Simulation summary

| Compound | Space group | Case | Method | Remark | Result |
|---|---|---|---|---|---|
| TlMnF4 | No. 15 | - | r²SCAN+U | - | thallium phonon band centre 45 cm⁻¹; manganese phonon band centre 299 cm⁻¹; fluorine phonon band centre 269 cm⁻¹ |
| Cu3AsSeS3 | Cm | holes | r²SCAN + spin-orbit coupling | The undoped crystal's own electrons and holes change the coefficient by 10 μV/K or more up to 10²⁰ per cm³ at 300 K, up to 10²¹ at 600 K and up to 10²¹ at 900 K, and the second set's often at heavier doping and lower temperature too. Those values hang on the overlap, and on giving electrons and holes the same relaxation time. r2SCAN can close a real gap. HSE06 gives these bands a gap of 0.39 eV | peak thermoelectric power factor per relaxation time at 300 K 13 ×10¹⁰ W/(m K² s); peak thermoelectric power factor per relaxation time at 600 K 39 ×10¹⁰ W/(m K² s); peak thermoelectric power factor per relaxation time at 900 K 54 ×10¹⁰ W/(m K² s) |
| MgGeAs2 | I-42d | - | r2SCAN | - | electron Fröhlich parameter αe 0.110; electron-polaron binding energy Eb 4.1 meV; e⁻ polaron eff. mass 0.11 m_0; valence-band Fröhlich constant 0.181; Eb (hole polaron) 6.8 meV; average longitudinal optical (LO) phonon energy 37 meV |
| ordered CuGa0.5Al0.5Te2 | No. 121 | n-type conduction | HSE06 + spin-orbit coupling | - | Seebeck coefficient α for a doping density of 1e+18/cm³ at 300 K -362 μV K⁻¹; Seebeck coefficient α for a doping density of 1e+19/cm³ at 300 K -179 μV K⁻¹; Seebeck coefficient α for a doping density of 1e+20/cm³ at 300 K -58 μV K⁻¹ |